DFT results

According to r2SCAN+rVV10, a full inhibitor layer of (tert-butyl)(dimethylamino)dimethylsilane (bound by SiMe2(tBu)(NMe2) + H* → SiC6H15* + C2H7N) on methyl-functionalized amorphous SiO2 (model of SiOCH) with 2.8 Si-CH3/nm² and 1.4 OH/nm² (lateral cell area 1.45 nm², 0.7 molecules per square nanometre) (remark: one more molecule would fit; one patch of a glass that a learned potential made; the slab may have a lower form) has a HOMO level of the slab relative to vacuum of -6.31 eV and a conduction band minimum of the slab relative to vacuum of -1.22 eV.